SrMg4Al in Pmma by r²SCAN -> ρ × λ (worst axis) 37.5 ×10⁻¹⁶ Ω m²
tetragonal Sr<sub>5</sub>Ge<sub>2</sub>Si in I4/mcm by r²SCAN -> ρ × λ (worst axis) 541 ×10⁻¹⁶ Ω m²
tetragonal Zn<sub>8</sub>Ni<sub>4</sub>La in I4/mmm by r²SCAN -> ρ × λ (worst axis) 17.7 ×10⁻¹⁶ Ω m²
BaLaMnS4 in Cmcm by r²SCAN -> ρ × λ (worst axis) 259 ×10⁻¹⁶ Ω m², spin polarization of the current 100 %
monoclinic Mg<sub>3</sub>SrGe<sub>2</sub> in C2/m by r²SCAN -> ρ × λ (worst axis) 126 ×10⁻¹⁶ Ω m²
tetragonal BiRh<sub>4</sub>Sr<sub>2</sub>Sb<sub>3</sub> in P-4m2 by r²SCAN -> ρ × λ (worst axis) 70.1 ×10⁻¹⁶ Ω m²
monoclinic TaSc<sub>2</sub>C<sub>3</sub> in C2/m by r²SCAN -> ρ × λ (worst axis) 13.3 ×10⁻¹⁶ Ω m²
monoclinic Pd<sub>2</sub>Rh<sub>3</sub>Ti<sub>4</sub> in C2/m by r²SCAN -> ρ × λ (worst axis) 30.5 ×10⁻¹⁶ Ω m²
hexagonal La<sub>4</sub>N<sub>2</sub>BrCl in P-6m2 by r²SCAN -> ρ × λ (worst axis) 273 ×10⁻¹⁶ Ω m²
hexagonal AuGe in P6<sub>3</sub>/mmc by r²SCAN -> ρ × λ (worst axis) 11.4 ×10⁻¹⁶ Ω m²
tetragonal GaPt<sub>2</sub>SrGe in P4/nmm by r²SCAN -> ρ × λ (worst axis) 37.3 ×10⁻¹⁶ Ω m²
orthorhombic Zn<sub>10</sub>Co<sub>2</sub>Y in Fmmm by r²SCAN -> ρ × λ (worst axis) 18.3 ×10⁻¹⁶ Ω m², spin polarization of the current 41 %